IrMnBaAs2 (1 0 0) in No. 119, 5.9 Å thick
functional: SevenNet-0 (machine-learned potential)
remark: not the ground state
surface energy: 0.67 J/m2

Ti2Mo6Al in C2/m, (110) surface, 8.3 Å film
functional: r2SCAN meta-GGA
work function: 4.03 eV

Sb6SeTe8 in C2/m, sheet, 1 layer
functional: rVV10
hole mass (harmonic mean over directions): 0.432 m_e

Ni5Pt3 in No. 123
functional: HSE06 hybrid DFT
density of states within about 0.2 eV of the Fermi level: 0.452 states/eV per atom
spin polarisation near the Fermi level: -48.08 %
largest spin moment on one atom: 1.232 μB

CsGaBr4 in Pnma, (001) surface, 10.0 Å film
functional: AM05
calculated smallest direct gap: 3.458 eV

2H-BaNiO3 in P63/mmc, Br substituting for O, 2.78% Br
functional: PBEsol+DMFT
largest lasting moment of a d shell in the paramagnet: 0.455 μB
largest instantaneous moment of a d shell: 1.238 μB

Al2Ag5 in No. 139
functional: r2SCAN+D3(BJ)-ATM
density of states within about 0.2 eV of the Fermi level: 0.242 states/eV per atom

ZrIr2Si in Cmcm
functional: r2SCAN+SOC
volume: 15.5 Å³/atom